Simulation summary

iron palladium platinum boride (Fe$_{4}$PdPtB$_{4}$) [P4/m], in the ferromagnetic phase
functional: GGA-PBEsol
magnetic moment: 0.74 μB per atom

post-perovskite Fe2O3 [Cmcm], -1.6% biaxial strain in the (001) plane
functional: r²SCAN
magnetic moment: 1.97 μB per atom
measured: unstrained Fe2O3 (γ (maghemite)): saturation moment per atom 0.478 μB (0 K)

MoAg$_{7}$ intermetallic [I4/mmm]
functional: HISS
remark: not the ground state
magnetic moment: 0.00 μB per atom

CoPdAu$_{2}$In intermetallic [P3m1], [0001] axis strained uniaxially by +2%
functional: AM05
magnetic moment: 0.00 μB per atom

lithium manganese zirconium selenide (Li$_{2}$MnZrSe$_{4}$) [P2/m], spins antiparallel between neighbouring (010) planes
functional: HSE
magnetic moment: 0.00 μB per atom

PuIn$_{2}$ intermetallic [Cmmm], (100) in-plane biaxial strain of +1.5%
functional: GGA-PBEsol
remark: not the ground state
magnetic moment: 0.00 μB per atom

LiMgCoPb intermetallic [F$\bar{4}$3m], at the lattice parameters of LiMgPtPb
functional: GGA-PBEsol
magnetic moment: 0.16 μB per atom

BaNiTe$_{2}$O$_{8}$ [R$\bar{3}$]
functional: LAK
magnetic moment: 0.17 μB per atom

barium vanadium oxide (Ba$_{5}$V$_{5}$O$_{14}$) [P$\bar{3}$m1]
functional: SCAN+rVV10
magnetic moment: 0.29 μB per atom

chromium titanium tantalum carbide (Cr$_{2}$TiTa$_{2}$C$_{5}$) [R3m]
functional: GGA-PBEsol
magnetic moment: 0.28 μB per atom

NpBr3 [P63/m]
functional: HSE
magnetic moment: 1.00 μB per atom

UNiSn$_{5}$ intermetallic [P4/mmm]
functional: PBEsol+SOC
magnetic moment: 0.26 μB per atom